Calculated properties

We ran r²SCAN on zincblende indium bismuthide (remark: doubtful) and found that its energy relative to the P4/nmm structure is -55.98 meV/atom.